According to r2SCAN+rVV10, Cs4AuHF2 [P2/m] has an electron mass (along b) of 0.44 m_e, an electron mass (at 5° from [101]) of 0.70 m_e and an electron mass (at 3° from [10−1]) of 1.4 m_e.
According to r2SCAN+rVV10, TlNpCl5 [C2/c] has an electron mass (at 2° from c) of 13 m_e and an electron mass (at 2° from the normal to the bc plane) of 46 m_e.
At the r2SCAN+U level, orthorhombic Mg2MnO5B [#55] shows an electron mass (along c) of 1.0 m_e and an electron mass (along a) of 4.7 m_e.
According to r2SCAN+rVV10, monoclinic CuTeSeCl [#14] has an electron mass (at 13° from a) of 5.2 m_e and an electron mass (across that direction) of 0.73 m_e.
According to r2SCAN+U+rVV10, orthorhombic WAg3Cl8 [#21] has an electron mass (along a) of 1.7 m_e, an electron mass (along c) of 2.6 m_e and an electron mass (along b) of 4.2 m_e.
According to r2SCAN+rVV10, monoclinic TmTb2Cs3S6 [#12] has an electron mass (along a) of 0.43 m_e, an electron mass (along b) of 0.44 m_e and an electron mass (normal to the ab plane) of 0.56 m_e.
At the r2SCAN+rVV10 level, monoclinic Am(NO3)(SO4)·3H2O [#11] shows an electron mass (along b) of 45 m_e.
At the r2SCAN+rVV10 level, C4H10BN3 [P21/c] shows an electron mass (at 16° from [101]) of 4.5 m_e, an electron mass (at 10° from [10−1]) of 6.4 m_e and an electron mass (along b) of 8.0 m_e.
According to r2SCAN, tetragonal MnFr2H5 [#107] has an electron mass (in the ab plane) of 1.5 m_e and an electron mass (along c) of 4.1 m_e.
According to r2SCAN+rVV10, robinsonite (Pb4Sb6S13) has an electron mass (along b) of 0.20 m_e, an electron mass (at 7° from a) of 0.78 m_e and an electron mass (at 7° from the normal to the ab plane) of 1.6 m_e.
At the r2SCAN level, Li2PuPN [I4/mcm] shows an electron mass (in the ab plane) of 0.23 m_e and an electron mass (along c) of 11 m_e.
According to r2SCAN, rhombohedral Ba3Te2O9 [#167] has an electron mass (in the ab plane) of 0.49 m_e and an electron mass (along c) of 0.46 m_e.
At the r2SCAN level, tetragonal FeCuKSe2 [#119] shows an electron mass (in the ab plane) of 1.2 m_e and an electron mass (along c) of 1.4 m_e.
At the r2SCAN+rVV10 level, monoclinic GeH3SBr3 [#7] shows an electron mass (at 4° from a) of 0.11 m_e, an electron mass (at 4° from the normal to the ab plane) of 0.96 m_e and an electron mass (along b) of 1.1 m_e.
At the r2SCAN+rVV10 level, triclinic C14H12N4O4 [#2] shows an electron mass (at 13° from b) of 2.0 m_e, an electron mass (at 15° from c) of 4.2 m_e and an electron mass (at 11° from the normal to the bc plane) of 17 m_e.
At the r2SCAN+rVV10 level, monoclinic In2Cd3F8 [#12] shows an electron mass (at 10° from the normal to the bc plane) of 0.35 m_e, an electron mass (at 10° from c) of 0.83 m_e and an electron mass (along b) of 1.3 m_e.
According to r2SCAN+rVV10, hexagonal Ba5Sb3 [#193] has an electron mass (in the ab plane) of 1.6 m_e and an electron mass (along c) of 0.13 m_e.
According to r2SCAN, orthorhombic BaBr2O6 [#43] has an electron mass (along a) of 2.1 m_e, an electron mass (along c) of 3.0 m_e and an electron mass (along b) of 4.2 m_e.
According to r2SCAN, monoclinic RuNa4N3 [#9] has an electron mass (along a) of 5.3 m_e and an electron mass (along b) of 14 m_e.
According to r2SCAN, rhombohedral Pd3Na4O8 [#166] has an electron mass (in the ab plane) of 1.5 m_e and an electron mass (along c) of 2.6 m_e.
At the r2SCAN+rVV10 level, monoclinic PaZnBr6 [#12] shows an electron mass (along [10−1]) of 1.3 m_e, an electron mass (along [101]) of 1.6 m_e and an electron mass (along b) of 5.9 m_e.
According to r2SCAN+rVV10, rhombohedral Ag2RbSbCl6 [#146] has an electron mass (in the ab plane) of 1.0 m_e and an electron mass (along c) of 12 m_e.
According to r2SCAN, rhombohedral TiAc2P2N6 [#166] has an electron mass (in the ab plane) of 0.98 m_e and an electron mass (along c) of 4.1 m_e.
According to r2SCAN+rVV10, trigonal SnInTbCl6 [#149] has an electron mass (in the ab plane) of 2.0 m_e and an electron mass (along c) of 1.4 m_e.